Crystal; Symmetry; System; Theory; Remark; Result; experiment
cobaltarthurite (CoFe2(AsO4)2(OH)2·4H2O); -; -; r²SCAN+U; -; theoretical smallest direct gap 2.25 eV; -
orthorhombic barium silver selenide Ba2AgSe3; Cmcm; -; r²SCAN+rVV10; -; electronic DOS at the Fermi energy 0.62 per eV per atom; -
triclinic strontium manganese oxide Sr16Mn8O29; P1; -; r²SCAN+U; -; "11 component of the elastic stiffness tensor in Voigt notation 224 GPa; 12 component of the elastic stiffness tensor in Voigt notation 73.2 GPa; 13 component of the elastic stiffness tensor in Voigt notation 72.0 GPa; 22 component of the elastic stiffness tensor in Voigt notation 193 GPa; 23 component of the elastic stiffness tensor in Voigt notation 66.9 GPa; 33 component of the elastic stiffness tensor in Voigt notation 188 GPa"; -
orthorhombic molybdenum ruthenium phosphide MoRu3P2; Pmc2_1; -; r²SCAN; -; "R(450 nm) 54 %; R(550 nm) 59 %; R(633 nm) 60 %; R(650 nm) 59 %"; -
trigonal EuLi2SiO4; P3_121; recoil-free γ-ray resonance absorption by europium-151; r²SCAN; -; "Eu Mössbauer isomer shift with respect to EuF3 -13.5 mm/s; quadrupole coupling eQV_zz at the Eu site -16.31 mm/s; principal EFG component V_zz at the Eu site -13.0 ×10²¹ V/m²; EFG asymmetry parameter η at the Eu site 0.93"; -
monoclinic CsSbCl6; C2/c; -; r²SCAN+rVV10; -; theoretical bandgap energy 2.51 eV; -
DyBe13; Fm-3c; -; r²SCAN; -; "elastic shear modulus 133 GPa; E-modulus 287 GPa; Poisson ratio 0.08; D_calc 3.52 g/cc; K 115 GPa; universal anisotropic index 0.03"; density 3.459 g/cm³ (X-ray density)
tetragonal Y5BS4; I4/m; -; r²SCAN; -; bulk elastic modulus 92 GPa; -
TiFeGa5; P4/mmm; -; r²SCAN; metallic, and in good metals electrons carry most of the heat; "B/G 1.94; speed of longitudinal sound waves 5.09 km/s; transverse sound velocity 2.81 km/s; v_m 3.13 km/s; Debye temperature 376 K; κ_L,min 0.97 W/(m·K)"; -
hexagonal BaGeO3; P-62m; -; HSE; -; theoretical bandgap energy 5.02 eV; -
orthorhombic thallium manganese scandium sulfide TlMnScS3; Cmcm; -; r²SCAN + spin-orbit coupling; -; "MCA constant 0.062 MJ/m³; E_MAE 0.053 meV per magnetic atom"; -
TlAg2ICl2; P21/m; -; r²SCAN+rVV10; -; theoretical smallest direct gap including spin–orbit coupling (SOC) 2.49 eV; -
BaS2O7; P-1; -; r²SCAN; -; "5p orbital population per Ba atom (occupied states) 6.0; Ba 5p-band center vs. VBM (occupied states) -10.39 eV; 3p orbital population per S atom (occupied states) 1.3; S 3p-band center vs. VBM (occupied states) -6.37 eV; 2p orbital population per O atom (occupied states) 4.9; O 2p-band center vs. VBM (occupied states) -3.00 eV"; -
monoclinic barium calcium bismuth selenide Ba3CaBi6Se13; P2_1/m; -; r²SCAN+rVV10; -; "⟨V_Bader⟩(Ba) 26.9 Å³; ⟨V_Bader⟩(Ca) 14.1 Å³; ⟨V_Bader⟩(Bi) 24.4 Å³; ⟨V_Bader⟩(Se) 34.1 Å³"; -
orthorhombic calcium palladium silicide CaPdSi2; Immm; -; r²SCAN; -; "average QTAIM charge of Ca 1.38 e; average QTAIM charge of Pd -1.14 e; average QTAIM charge of Si -0.12 e"; -
orthorhombic YNaSiO4; Pnma; -; r²SCAN; -; "electron effective mass along [001] 0.54 mₑ; effective electron mass in the b direction 0.54 mₑ; m_e* along a 0.55 mₑ"; -